Calculations on a sheet of VSe2 (on the lattice of NbSe2) with LDA (remark: doubtful) yield an E_vac − EF of 5.4 eV. Calculations on a sheet of NbWS2Se2 with MS2 (remark: doubtful) yield an E_vac − EF of 5.5 eV.